First-principles data

Crystal & Symmetry & System & experiment & Method & Result \\
\hline
N₄Sn₃ & P31c & Bi-on-Sn substitution (Bi(Sn)) (site 1 of 2), 1 in 12 & - & PBEsol & unit cell dimension a 9.185 Å; lattice parameter c 6.596 Å; average distance from the impurity site to the 4 nearest atoms 2.176 Å; ΔV/V (per-atom volumes) 1.589 % \\
CeZrO2S2 & R3m & - & - & PBE+D3(BJ) & unit cell dimension a 3.778 Å; lattice parameter c 26.36 Å \\
Hf₂N₆NbZr₃ & P2/m & S-on-N substitution (S(N)) (next to 1 Hf, 1 Nb and 4 Zr), 1 in 12 & - & PBEsol & unit cell dimension a 5.592 Å; length of lattice vector b 3.230 Å; lattice parameter c 7.895 Å; average distance from the impurity site to the 6 nearest atoms 2.458 Å; ΔV/V (per-atom volumes) 3.936 % \\
C₃N₆Na₅ & Im3̄m & - & - & PBE & unit cell dimension a 7.277 Å \\
Se₃TeW₂ & Pmc2₁ & - & - & PBE+D3(BJ) & unit cell dimension a 3.335 Å; length of lattice vector b 5.764 Å; lattice parameter c 13.13 Å; density 9.631 g/cm^3; mean nearest-neighbour distance 2.567 Å; avg. interlayer spacing 6.567 Å \\
orthorhombic B₂Ru & - & Au-on-Ru substitution (Au(Ru)), 1 in 8 & - & r2SCAN & unit cell dimension a 2.901 Å; length of lattice vector b 4.683 Å; lattice parameter c 4.061 Å; average distance from the impurity site to the 8 nearest atoms 2.286 Å; ΔV/V (per-atom volumes) 2.410 % \\
C₃Hf₂N₃Ti₄ & Cm & - & - & r2SCAN & unit cell dimension a 16.05 Å; length of lattice vector b 3.115 Å; lattice parameter c 5.393 Å; conventional-cell β 109.6 deg \\
Cs₂I₆Sn double perovskite & - & - & a = 11.628 Å (cubic, powder, 298 K, XRD Rietveld refinement) & PBE & unit cell dimension a 12.05 Å \\